Computed values

According to r2SCAN, triclinic AlCuAu2Te4 (P1) has a D(E) averaged from about 0.4 eV below to about 0.4 eV above E_F of 0.513 states/eV per atom and a relative energy E_rel (reference: I-42m ordering) of 4.406 meV atom⁻¹.